Calculated properties

Within r²SCAN+U, the (010) surface of MnNbO₄ [No. 12] (top layer MnNbO₄, then MnNbO₄) is found to have a magnetic moment within the atomic spheres of the uppermost Mn atoms of 3.26 μ_B. Within r2SCAN, the (111) surface of spinel FeSc₂S₄ (top layer half a layer of Sc, then Fe) is found to have a magnetic moment within the atomic spheres of the uppermost Fe atoms of 3.41 μ_B. Within r²SCAN+U, the (110) surface of RbFeP₂O₇ [No. 14] (top layer O, then half a layer of Rb₂O₂ and Rb) is found to have a magnetic moment within the atomic spheres of the uppermost Fe atoms of 3.94 μ_B. The (001) surface of NdFeO₃ perovskite (top layer 2 O, then O) was studied in r²SCAN+U (remark: 4f moments left out), where its magnetic moment within the atomic spheres of the uppermost Fe atoms equals 3.78 μ_B.